First-principles data

1. bare α-Al2O3(0001), O atom (in C2F3O2; bonded to C, and to Al of the surface) of reacted CF3COOH (split into C2F3O2 (on Al) and H (on O)), coverage 0.73 per nm²: HSE06 ΔSCF on r2SCAN+rVV10 geometries (remark: not checked against measurements; other products may be lower) core-level O 1s binding-energy shift (relative to O bonded to C in gaseous CF3COOH) -1.82 eV
2. reduced-density amorphous InGaZnO4 (ρ = 5.53 g cm⁻³), O atom (neighbours Ga at 1.85 Å (which has 4 O), In at 2.08 Å (5 O), In at 2.09 Å (5 O)), quenched sample no. 3, free of defects: r2SCAN ΔSCF (remark: not checked against measurements; a learned potential made the glass) core-level O 1s binding-energy shift (relative to its element's mean in the defect-free film) 0.02 eV